First-principles data

Within r2SCAN with HSE06 band edges, a F atom occupying an O lattice site (F_O) in MgSeO4 (magnesium selenate) in Cmcm (frac. coords [0, 0.24, 0.04], Wyckoff symbol 8f) is found to have a full width at half maximum of the emission band at 300 K for hole capture at charge -1 of 0.70 eV.
A Si atom occupying a B lattice site (Si_B) in BiBO3 (bismuth orthoborate) in P21/c was studied in r2SCAN with HSE06 band edges, where its full width at half maximum of the emission band at 300 K for hole capture at charge 0 equals 0.74 eV.
Within r2SCAN with HSE06 band edges, Al on Sn's site in TiSnO4 in Cm (site 2a at 0.68 0 0.15) is found to have an emission FWHM at 300 K for electron capture in charge state 0 of 0.68 eV.
V on Ge's site in cristobalite-like GeSe2 in I-42d was studied in r2SCAN+rVV10 with HSE06 band edges, where its full width at half maximum of the emission band at 300 K for hole capture at charge -1 equals 0.28 eV.
Within r2SCAN with HSE06 band edges, a Mg atom occupying an Y lattice site (Mg_Y) in YAl3N4 in Cm (remark: Its formation energy is below zero at every Fermi level, so either the crystal takes up this defect in bulk, or a competing phase that would limit it isn't listed) is found to have an emission FWHM at 300 K for electron capture in charge state 0 of 0.54 eV.
A W atom occupying an Al lattice site (W_Al) in wurtzite aluminum nitride in P63mc was studied in DD-RSH-CAM, where its emission FWHM at 300 K for electron capture in charge state +2 equals 0.69 eV.
A Bi atom occupying an In lattice site (Bi_In) in ZnInGaO4 (indium gallium zinc oxide) in R3m was studied in r2SCAN with HSE06 band edges (remark: further charges may be stable), where its emission FWHM at 300 K for electron capture in charge state +2 equals 0.61 eV.
Within r2SCAN with HSE06 band edges, a Li atom occupying a Ca lattice site (Li_Ca) in takedaite (tricalcium diborate) (remark: further charges may be stable) is found to have an emission FWHM at 300 K for electron capture in charge state 0 of 0.81 eV.
An O vacancy (V_O) in TeO2 (tellurium dioxide) in C2/c was studied in r2SCAN+rVV10 with HSE06 band edges, where its emission FWHM at 300 K for electron capture in charge state +2 equals 0.58 eV.
Within r2SCAN with HSE06 band edges, a K atom occupying a Ba lattice site (K_Ba) in BaGa2Ge2O8 in P21/c (remark: further charges may be stable) is found to have an emission FWHM at 300 K for electron capture in charge state 0 of 0.70 eV.
An O vacancy (V_O) in Li3NbO4 (lithium orthoniobate) in P2/c (Wyckoff position 4g (0.26, 0.14, 0.02)) was studied in r2SCAN with HSE06 band edges, where its full width at half maximum of the emission band at 300 K for hole capture at charge +1 equals 0.77 eV.
Within r2SCAN with HSE06 band edges, O vacancy in SrMgB2O5 in P21/c (site 4e at 0.15 0.62 0.87) is found to have an emission FWHM at 300 K for electron capture in charge state +1 of 0.90 eV.
A Co atom occupying a Zn lattice site (Co_Zn) in ordered Cd0.25Zn0.75Te in P-43m was studied in r2SCAN+rVV10 with HSE06 band edges, where its full width at half maximum of the emission band at 300 K for hole capture at charge -1 equals 0.22 eV.
Within DD-RSH-CAM, a W atom occupying a Ta lattice site (W_Ta) in lithiowodginite (LiTa3O8) (atomic position 4e: 0, 0.67, 0.25) is found to have a full width at half maximum of the emission band at 300 K for hole capture at charge 0 of 0.76 eV.
A Ga vacancy (V_Ga) in β-gallium(II) selenide in P63/mmc was studied in r2SCAN+rVV10 with HSE06 band edges (remark: further charges may be stable), where its full width at half maximum of the emission band at 300 K for hole capture at charge -2 equals 0.34 eV.
Sc on W's site in ScWN3 in P21/m was studied in r2SCAN with HSE06 band edges (remark: further charges may be stable), where its emission FWHM at 300 K for electron capture in charge state -2 equals 0.49 eV.